r²SCAN run on Zn4Pt4RhIr3Hf4 in P-43m, cubic finished: volume = 15.8 Å³ per atom
PBEsol run on Ca3BaO4 in Cmmm, orthorhombic finished: volume = 15.4 Å³ per atom
MACE-MPA-0 (machine-learned potential) run on Ti2PdFe in P4/mmm, tetragonal finished: volume = 14.4 Å³ per atom
r2SCAN+D3(BJ) run on Zr2TiS5Se in Cm, monoclinic finished: volume = 22.0 Å³ per atom